Simulation summary

Crystal; Space group; System; Theory; Remark; Result
SiO2 on 4H-SiC(11-20); -; "Si atom (bonded to 3 C at 1.87 to 1.88 Å and 1 Si at 2.17 Å; bonded to the added Si; 1.9 Å into the 4H-SiC from the interface) at Si on C's site (charge 0; 3.7 Å into the 4H-SiC from the interface) in a stack"; PBEsol ΔSCF on HSE06 geometries; "atoms' shifts narrowly missed their lab check; one small model of the interface; the frozen core made Si's shifts 12% too large in test molecules"; "core-level Si 2p binding-energy shift (relative to the mean line inside the 4H-SiC without the defect) -0.65 eV; initial-state part of the Si 2p shift (relative to the mean line inside the 4H-SiC without the defect) -0.54 eV; final-state (screening) part of the Si 2p shift (relative to the mean line inside the 4H-SiC without the defect) -0.11 eV"
4H-SiC; P63mc; S on C's site next to interstitial N, 4H polytype, charge +1, on the C site with 4 Si at 1.88 to 1.90 Å, atom: Si with 3 C at 1.87 to 2.10 Å, 1 N at 1.90 Å and 1 S at 2.19 Å, 1.9 Å from the defect; PBEsol ΔSCF on r2SCAN geometries; "such values missed their lab check; the frozen core may make Si's shifts 10 to 20% too large"; "core-level Si 2p binding-energy shift (relative to the same site in the perfect crystal) 0.79 eV; core-level Si 2p binding-energy shift (relative to the mean over Si's sites in the perfect crystal) 0.77 eV"
SiO2 layer on the (1-100) surface of GaN; -; "Si atom (bonded to 1 H at 1.44 Å and 3 O at 1.59 to 1.60 Å; bonded to the added H; 1.9 Å into the amorphous SiO2 from the interface) at an N vacancy with added 2 H (charge 0; spin moment 1 μB; 0.3 Å into the amorphous SiO2 from the interface) in a stack"; PBEsol ΔSCF on HSE06 geometries; "atoms' shifts narrowly missed their lab check; one small model of the interface; the mean of any spin-split line; atoms move off their sites; a lower structure may be missing; the frozen core made Si's shifts 12% too large in test molecules"; core-level Si 2p binding-energy shift (relative to the mean line inside the amorphous SiO2 without the defect) -0.89 eV
Si(001)–SiO2 interface subjected to a biaxial compression of 1.5%; -; "Si atom (bonded to 1 H at 1.52 Å and 4 O at 1.70 to 1.72 Å; bonded to the added H; 5.4 Å into the amorphous SiO2 from the interface) at interstitial H (charge -1; 5.1 Å into the amorphous SiO2 from the interface) in a stack"; r2SCAN ΔSCF on HSE06 geometries; "atoms' shifts narrowly missed their lab check; one small model of the interface; the frozen core made Si's shifts 12% too large in test molecules"; core-level Si 2p binding-energy shift (relative to the same atom without the defect) -2.19 eV